## PtRb2Te2 (Immm), light: sun, lifetime: 1, gap: HSE06, bands: semilocal
a photovoltaic cell's simulation (drift-diffusion, with HSE06's gap and AMSET on r2SCAN's bands) results
cell efficiency in sunlight: 5.1 %
open-circuit voltage in sunlight: 0.81 V
short-circuit current per watt in sunlight: 83 mA/W
fill factor in sunlight: 76 %